{"formula": "V17Si40", "sg": "C2", "xc": "DFT-r2SCAN", "elongation of the equilibrium morphology": 1.01, "Wulff shape flatness": 3.71, "largest {hkl} Wulff area fraction [%]": 65, "average surface energy γ_avg of the Wulff particle [J m⁻²]": 1.04}